Calculated properties

Within PET-OMat-S (machine-learned potential), tetragonal FeAu7 in I4/mmm, No. 139 is found to have a V/N of 17 Å3/atom.